Calculations on Ni2Pt7Cu5W2 [I-42m, tetragonal] with optB88-vdW (remark: doubtful: it includes the strain energy of another functional's geometry) yield a ΔH_f of -0.07 eV per atom.

With DFT-LDA, we obtain for LiC2S2 [C2/m, monoclinic] a ΔH_f of -0.09 eV per atom.

Calculations on Co3Ir3W2 [Pm, monoclinic] with MS2 (remark: doubtful: it includes the strain energy of another functional's geometry) yield a ΔH_f of -0.24 eV per atom.

Calculations on PbGe4Se3Te2 [I4mm, tetragonal] with r2SCAN meta-GGA yield a ΔH_f of -0.17 eV per atom.

With HSE06 hybrid DFT, we obtain for TaV2Ge6 [C222, orthorhombic] a ΔH_f of -0.20 eV per atom.

With r2SCAN meta-GGA, we obtain for AlAuW2 [I4/mmm, tetragonal] a ΔH_f of 0.18 eV per atom.

Calculations on V4BaO6 [P4/mmm, tetragonal] with DFT (PBEsol) yield a ΔH_f of -2.51 eV per atom.

Calculations on Al2NiRu2 [I4mm, tetragonal] with WC (remark: doubtful: it includes the strain energy of another functional's geometry) yield a ΔH_f of -0.40 eV per atom.

Calculations on AlIr7 [I4/mmm, tetragonal] with HSE06 hybrid DFT yield a ΔH_f of -0.24 eV per atom.

With MS-B86bl, we obtain for Fe2LaBaO5 [P4/mmm, tetragonal] (FM ordering) (remark: doubtful: it includes the strain energy of another functional's geometry) a ΔH_f of -2.10 eV per atom.

With optB88-vdW, we obtain for Hf3Se2Te4 [P-3m1, trigonal] a ΔH_f of -1.07 eV per atom.

Calculations on Ba5Bi2OTe [P4/mmm] with DFT (PBEsol) yield a ΔH_f of -1.55 eV per atom.

With mBEEF, we obtain for ScPt2Pb [Cmcm] (remark: doubtful: it includes the strain energy of another functional's geometry) a ΔH_f of -0.85 eV per atom.

Calculations on BaVS3 [Cmc21] with r2SCAN meta-GGA (remark: doubtful: it includes the strain energy of another functional's geometry) yield a ΔH_f of -1.63 eV per atom.

Calculations on La3Y5ScGa6 [F222] with DFT (PBEsol) yield a ΔH_f of -0.45 eV per atom.

With DFT (PBEsol), we obtain for In4PdPt [P4/mmm, tetragonal] a ΔH_f of -0.45 eV per atom.

Calculations on Sn3Ge5 [R3m] with rSCAN (remark: doubtful: it includes the strain energy of another functional's geometry) yield a ΔH_f of 0.09 eV per atom.

With RPA@PBEsol, we obtain for Ni2TiSc [P4/mmm, tetragonal] (remark: doubtful: it includes the strain energy of another functional's geometry) a ΔH_f of -0.41 eV per atom.

With r2SCAN+D3(BJ), we obtain for Pb2Cd2SSe2Te [Amm2, orthorhombic] (remark: doubtful: it includes the strain energy of another functional's geometry) a ΔH_f of -0.50 eV per atom.

Calculations on In8Co2CaSr [Pmm2, orthorhombic] with PET-OMat-S (machine-learned potential) yield a ΔH_f of -0.21 eV per atom.

Calculations on ZnPb4S4Se [R3m, rhombohedral] with DFT (PBEsol) yield a ΔH_f of -0.38 eV per atom.

With DFT-LDA, we obtain for TaAg [P4/mmm] a ΔH_f of 0.29 eV per atom.

Calculations on Hg4CdSeTe4 [Imm2, orthorhombic] with r2SCAN-L yield a ΔH_f of -0.22 eV per atom.

Calculations on CuLi2AsS4 [I-42m, tetragonal] with HSE06 hybrid DFT (remark: doubtful: it includes the strain energy of another functional's geometry) yield a ΔH_f of -0.69 eV per atom.